Computed values

Au2AgSn [Cmcm] by LDA -> calculated bandgap 0.00 eV
SiH [P-3m1], sheet, 5L by rev-vdW-DF2 -> ionisation energy 5.33 eV
KNaMg2As2 [P4mm], neutral K vacancy, 24-atom cell by r2SCAN+D4 (remark: doubtful) -> net magnetic moment of the simulation cell (spin only) 0.316 μ_B, highest spin magnetic moment among all atomic sites 0.032 μ_B
BiSbTe3 [R3m], sheet, 3L by PBEsol+D3 (remark: doubtful: it includes the strain energy of another functional's geometry) -> cleavage energy 0.60 J m-2
ordered W0.25Mo0.75 [C2/m] by r²SCAN -> shortest nearest-neighbor distance 2.733 Å
rubidium hexachloroplumbate [Fm-3m], neutral rubidium vacancy (V(Rb)), 36-atom simulation cell, with respect to the elemental phases by PBEsol (remark: doubtful: the cell's symmetry or starting geometry may have kept it from a lower structure) -> E_form 5.40 eV
MoWHO5 [Imm2], distant dopant pair by PBE -> minimum H–H separation 3.799 Å
TiNbSi4 (010) [Amm2], 7.0 Å thin film by PBEsol -> E_surf 2.05 J m-2